Compound	Symmetry	Method	Bulk/shear modulus ratio	Longitudinal sound velocity [km s⁻¹]	Shear sound velocity [km s⁻¹]	Mean sound speed [km s⁻¹]	Debye temperature [K]	Minimum lattice thermal conductivity [W/m-K]
monoclinic ZnBe2Se3	Cc	r2SCAN	1.63	5.36	3.12	3.46	387	0.91
monoclinic EuTaO4 (europium orthotantalate)	P2/c	r2SCAN	2.09	5.37	2.90	3.24	413	1.1